Calculated properties

formula & symmetry & system & functional & remark & result \\
\hline
alpha-quartz silicon(IV) oxide & - & pair made of a missing O atom and H at an interstitial site (v$_{\mathrm{O}}$–H$_{\mathrm{i}}$), net spin moment: 1 μB for charge 0, 0 μB for charge -1, metastable defect configuration for charge 0 & HISS & one charge is never the lowest (negative U); such values missed their lab check & relaxation energy (charge 0, from the geometry of charge -1) 2.38 eV; relaxation energy (charge -1, from the geometry of charge 0) 2.84 eV \\
4H-SiC & P63mc & Mg on Si's site next to Si on C's site, on the quasi-cubic site of C and the quasi-cubic site of Si, net spin 1 μB at charge -1 and 0 μB at charge -2 & HISS & the pair isn't bound at some charges; such values missed their lab check & relaxation energy (charge -1, from the geometry of charge -2) 0.37 eV; Huang Rhys factor (charge -1, from the geometry of charge -2) 5.5; effective phonon energy (charge -1, along the -1/-2 configuration coordinate) 58 meV; relaxation energy (charge -2, from the geometry of charge -1) 0.37 eV; Huang Rhys factor (charge -2, from the geometry of charge -1) 5.4; effective phonon energy (charge -2, along the -1/-2 configuration coordinate) 60 meV \\
elemental silicon & - & pair made of Ge on a lattice site and the Si self-interstitial (Ge$_{\mathrm{Si}}$–Si$_{\mathrm{i}}$), net spin moment: 1 μB for charge +1, 0 μB for charge 0, metastable defect configuration for charge +1 & HISS & it has rearranged away from the named sites; one charge is never the lowest (negative U); such values missed their lab check & relaxation energy (charge +1, from the geometry of charge 0) 0.28 eV; Huang Rhys factor (charge +1, from the geometry of charge 0) 24; effective phonon energy (charge +1, along the +1/0 configuration coordinate) 11 meV; relaxation energy (charge 0, from the geometry of charge +1) 0.33 eV; Huang Rhys factor (charge 0, from the geometry of charge +1) 22; effective phonon energy (charge 0, along the +1/0 configuration coordinate) 15 meV \\